Calculated properties

With r2SCAN meta-GGA, we obtain for monoclinic La3Ni2Zn2 intermetallic in C2/m a plasma frequency of 3.05 eV, a rms Fermi velocity of 2.96 ×10⁵ m/s, a resistivity times mean free path of 16.8 ×10⁻¹⁶ Ω m², a lowest plasma frequency of 2.74 eV, a highest plasma frequency of 3.21 eV and a resistivity times mean free path along best axis of 14.8 ×10⁻¹⁶ Ω m².